First-principles data

wurtzite gallium nitride, pair made of Sn substituting for Ga and a vacant N site, charge +1, spin 1/2, about C1 symmetry, nucleus: Ga with 3 N at 1.92 to 1.94 Å, 3.4 Å from the atom with the most spin / DFT-HSE06 (remark: the isotropic part lacks core polarization) / isotropic hf interaction constant a of ⁶⁹Ga: 426 MHz / b(⁶⁹Ga) (axial hf term, A∥ = a + 2b): 29.5 MHz
beta-gallium(III) oxide in C2/m, Re substituting for Ga, charge +1, spin 3/2, on the Ga site with 6 O at a mean 2.00 Å, about Cs symmetry, nucleus: Ga with 6 O at 1.91 to 2.14 Å, 3.15 Å from the atom with the most spin, mean of 2 alike / DD-PBE0 on HSE06 geometries (remark: the isotropic part lacks core polarization) / isotropic hf interaction constant a of ⁶⁹Ga: 33.9 MHz / b(⁶⁹Ga) (axial hf term, A∥ = a + 2b): 1.08 MHz